Simulation summary

DFT-HSE06 predicts that N on O's site with added H near the interface of amorphous SiO2 on amorphous InGaZnO4 (model 2) (3.5 Å into the amorphous InGaZnO4 from interface 2) (remark: one site in one model; the passivant doesn't stay bonded at the defect; its depth differs with its charge; this method missed its lab check) has an isotropic 14N hyperfine parameter at the most spin-polarized atom in charge state +5 of 50.7 MHz.